compound; space group; case; method; size of cubic forces relative to harmonic forces in per cent for classical thermal motion; % of heat-carrying phonon scattering from 4ph processes; wave-like tunneling share of κL in percent
Mg2LaH7; #92; 300 K; r2SCAN; 19; 4; 9
ordered In0.5Al0.5Sb; #160; 600 K; r2SCAN+rVV10; 25; 29; 1